hexagonal La$_2$O$_3$ [P$\bar{3}$m1], F-Zr pair (F$_{\mathrm{O}}$–Zr$_{\mathrm{La}}$), charge -1, spin 1/2, on the O site with 6 La at a mean 2.73 Å, about C1 symmetry, nucleus: La with 7 O at 2.30 to 2.92 Å, 3.68 Å from the atom with the most spin
functional: PBEsol on HSE06 geometries
remark: the cell is far too small for this state; the isotropic part lacks core polarization
isotropic ¹³⁹La hyperfine coupling a: 7.19 MHz
axial ¹³⁹La hyperfine coupling b (A∥ = a + 2b): 7.15 MHz